PBEsol on HSE06 geometries predicts that the Mg–vacancy pair (V_{C}–Mg_{C}) in cubic diamond (carbon) (q = +1, S = 3/2, ~C_2h) (remark: such values missed their lab check; a state with opposed spins is lower; the ground state is unsure; not a gapped ground state in this method; not corrected for spin contamination; values under 150 MHz may be the supercell's) has a zero-field splitting D (spin-spin part only) of -630 MHz and a size of the zero-field splitting E (spin-spin part only) of 100 MHz.
PBEsol on HSE06 geometries gives the Mg–Mg complex (Mg_{Si}–Mg_{Si}) in 4H-carborundum (P6₃mc, No. 186) (4H polytype, q = 0, S = 2, h and k sites of the Si sublattice, near-C1 symmetry) (remark: such values missed their lab check; a state with opposed spins is lower; the ground state is unsure; not corrected for spin contamination; values under 150 MHz may be the supercell's) a zero-field splitting D (spin-spin part only) of 413 MHz and a size of the zero-field splitting E (spin-spin part only) of 20 MHz.
DD-PBE0 on HSE06 geometries gives the vacancy–N complex (V_{Ga}–N_{P}) in cubic gallium monophosphide (-1 charge state, spin-1, near-C_3v symmetry) (remark: such values missed their lab check; not corrected for spin contamination) a zero-field splitting D (spin-spin part only) of 771 MHz and a size of the zero-field splitting E (spin-spin part only) of 0.00 MHz.